Calculated properties

triclinic BrINbSe2 [P-1]; HSE06+D3(BJ); calculated widest gap near the Fermi level: 1.689 eV; calculated gap between filled and empty levels: 1.689 eV
rhombohedral ordered Ge0.125Si0.875 [R3m]; GGA-PBEsol; calculated widest gap near the Fermi level: 0.417 eV; calculated gap between filled and empty levels: 0.417 eV